{"compound": "bare cubic TaN(100), distorted versus amorphous SiO2 with 4.1 OH per nm²", "system": "initial uptake of (2,4-dimethylpentadienyl)(ethylcyclopentadienyl)ruthenium with no inhibitor, under 10 Pa of precursor", "method": "transition-state theory on optB88-vdW//r²SCAN+rVV10 (no better than guessing on published processes)", "remark": "r2SCAN+rVV10 missed its lab check on sticking probabilities; first steps on ideal surfaces, not a film's selectivity; one patch of a glass that a learned potential made; the slab has a lower form; this approach missed its lab check on selectivity; uptake on SiO2 is rough; uptake on TaN(100) may be too high", "log₁₀(r(TaN(100))/r(SiO2)), T = 250 °C": 4.3, "log₁₀(r(TaN(100))/r(SiO2)), T = 350 °C": 3.4}